orthorhombic Th2B2C3 (Pnnm, No. 58)
functional: DFT-r2SCAN
bare intraband plasma frequency ħω_p: 2.94 eV
minimum unscreened plasma energy over polarizations: 1.37 eV
ħω of the lowest plasmon: 15.92 eV
solar absorptance α_s (opaque): 56 %
fraction of daylight transmitted by a 10-nm-thick film: 32 %
hyperbolic bandwidth: 0.37 eV

trigonal TiZr3As2P2 (P3m1, No. 156)
functional: DFT-r2SCAN
mean Zr Bader volume: 13.9 Å3
mean Ti Bader volume: 10.3 Å3
mean As Bader volume: 25.7 Å3
mean P Bader volume: 23.0 Å3

orthorhombic IrNiMg (Imma, No. 74)
functional: DFT-r2SCAN
elastic modulus c11: 255 GPa
elastic modulus c12: 117 GPa
elastic modulus c13: 117 GPa
elastic modulus c22: 316 GPa
elastic modulus c23: 163 GPa
elastic modulus c33: 240 GPa

Sr2PdAuP2 (P-6m2)
functional: DFT-r2SCAN
g(E_F): 0.18 per eV per atom

monoclinic SnPdSr (C2/m, No. 12)
functional: DFT-r2SCAN
lightness in the CIE L*a*b* color space: 77
CIE 1976 a* coordinate: -1
colour coordinate b*: 11
CIELAB chroma C*: 11

Mg5Zn4 (C2/m)
functional: DFT-r2SCAN
lightness in the CIE L*a*b* color space: 92
CIE 1976 a* coordinate: -1
colour coordinate b*: -2
CIELAB chroma C*: 2

LaZr2Sn (Cmcm)
functional: DFT-r2SCAN
elastic modulus c44: 33.6 GPa
elastic modulus c55: 63.2 GPa
elastic modulus c66: 35.2 GPa

cubic PtGdSb (F-43m, No. 216)
functional: DFT-r2SCAN
B_0: 105 GPa

triclinic Gd2MoO12Se3 (P-1, No. 2)
functional: DFT-r2SCAN
calculated E_g: 3.23 eV

Sr2CoSbO6 (I4/mmm)
functional: r2SCAN+U
distance to the convex hull: 12 meV atom⁻¹
mass per unit volume: 6.05 g cm⁻³
ΔE_f with SOC: -2.277 eV/atom

Sr2ScTaS6 (P21/c)
functional: DFT-r2SCAN
volume per atom: 22.7 Å^3/atom

tetragonal calcium dichloride
functional: r2SCAN+rVV10
ΔE(VB1–VB2): 0.23 eV